Simulation summary

[rev-vdW-DF2] Ir in place of one Si atom 4.4 Å below the Si-terminated tetragonal MoSi2(112) surface: height of Ir above the clean surface's top atoms = -4.12 Å, displacement of Ir from the lattice site = 0.27 Å, distance from Ir to the nearest Si = 2.53 Å, distance from Ir to the nearest Mo = 2.55 Å, Bader charge of Ir = -0.99 e, largest displacement of a host atom = 0.16 Å
[rev-vdW-DF2] single Ir-for-Si substitution in the terminating Si plane of Mo3Si(110): height of Ir above the clean surface's top atoms = 0.16 Å, displacement of Ir from the lattice site = 0.18 Å, distance from Ir to the nearest Mo = 2.61 Å, Bader charge of Ir = -0.86 e, largest displacement of a host atom = 0.08 Å